Computed values

With DFT-HSE06, we obtain for the (110) face of tetragonal ScZrP2 [P4/mmm] (7.9 Å slab) (remark: doubtful: it includes the strain energy of another functional's geometry) a surface energy per unit area of 0.77 J/m².
With DFT (LDA), we obtain for Bi on the Hg site (Bi_Hg) in stannite-type Cu2HgSiTe4 (sublattice concentration 1/5) (remark: doubtful) a total magnetization of the cell of 0.458 μ_B and a maximum spin magnetic moment on a single atom of 0.159 μ_B.
With r²SCAN+D3(BJ), we obtain for Cl substituting for Te in Rb5NaO2Te [P4/mmm] (1 in 4) (remark: doubtful: the moment doesn't fit the electron count, so bands are partly filled on this k-mesh) a total magnetization of the cell of 0.750 μ_B and a maximum spin magnetic moment on a single atom of 0.012 μ_B.
Calculations on YIn5O9 [Cm] with DFT (LDA) (remark: doubtful: it includes the strain energy of another functional's geometry) yield an enthalpy of formation of -2.22 eV atom⁻¹.
With r²SCAN+rVV10, we obtain for the (010) face of monoclinic Ca2Fe2Ge2N [C2/m] (9.8 Å slab) a WF of 3.87 eV.
Calculations on trigonal ordered PdSe0.25S1.75 [P3m1] with rMS-RPBEl yield an average DOS within approximately ±0.4 eV of the Fermi level of 0.291 states/eV per atom.
Calculations on monoclinic Hf2V2C3 [C2/m] with PBEsol+DMFT yield a largest screened d-shell local moment in the paramagnetic phase of 0.119 μ_B, a largest instantaneous d-electron local moment of 1.735 μ_B and a quasiparticle mass enhancement of 1.138.
With PBEsol+DMFT, we obtain for rhombohedral CrNbCN [R3m] a largest screened d-shell local moment in the paramagnetic phase of 1.650 μ_B and a largest instantaneous d-electron local moment of 2.406 μ_B.
Calculations on tetragonal Pt5CdSi [P4/mmm] with rev-vdW-DF2 yield an average DOS within approximately ±0.4 eV of the Fermi level of 0.647 states/eV per atom.
Calculations on the (001) face of tetragonal Cs4CaF5 [I4/m] (9.0 Å slab) with GAM yield a WF of 2.02 eV.
With DFT-PBEsol, we obtain for Pt on the vanadium site (Pt_V) in cubic Mg2VO4 [Fd-3m] (sublattice concentration 1/4) an average DOS within approximately ±0.4 eV of the Fermi level of 0.365 states/eV per atom, a spin polarization around the Fermi energy of 37.61 %, a total magnetization of the cell of 3.715 μ_B and a maximum spin magnetic moment on a single atom of 1.143 μ_B.
With r²SCAN+rVV10, we obtain for BaHfAs2 [C2/m] an average DOS within approximately ±0.4 eV of the Fermi level of 0.150 states/eV per atom.